Cu4Zn2SnGeSe8 in Amm2 by HSE12 -> theoretical band gap 1.03 eV
MgTiAuAg in F-43m, (110) face, 6.8 Å slab by GAM -> theoretical band gap 0.00 eV
HfSn2S6 in C2/m by HSE06+D3(BJ) -> theoretical band gap 1.59 eV
Sc2S in P6_3/mmc by HSE06 -> theoretical band gap 0.00 eV
PtSi2 in Pnnm, (001) face, 12.5 Å slab by HSE12+SOC -> theoretical band gap 0.00 eV
Ca2HfZr3Ir4 in C222 by HSE06 -> theoretical band gap 0.00 eV
BaPt2As2 in I4/mmm, (100) face, 8.9 Å slab by HSEsol -> theoretical band gap 0.00 eV
TiSnPtSe6 in P312, sheet, 1 layer by rVV10 -> theoretical band gap 0.22 eV